formula & symmetry & system & method & remark & result \\
\hline
β-Si3N4 & P63/m & vacancy of Si, in its lowest form at each charge & r2SCAN & the supercell may bias an open shell's anisotropy; not checked against measurements & slope of the defect formation energy versus biaxial strain in the (001) plane (tensile positive) for charge state 0 77 meV/%; minimum ∂E$_{form}$/∂ε over orientations, uniaxial tension along [100] with lateral relaxation, charge state 0 -29 meV/%; dE_f/dε for uniaxial stress ∥ [100] (ε > 0 in tension, q = 0, max. over orientations) 116 meV/% \\
monoclinic HfO2 & P21/c & F on O's site next to interstitial F, in its lowest form at each charge & HSE06 & the supercell may bias an open shell's anisotropy; not checked against measurements & sensitivity of the defect formation energy to biaxial tensile strain in the (001) plane, charge state -1, electron chemical potential at the VBM -48 meV/%; strain coefficient of the formation energy for uniaxial stress along [100], tension positive, charge state q = -1, E$_{F}$ = VBM -31 meV/% \\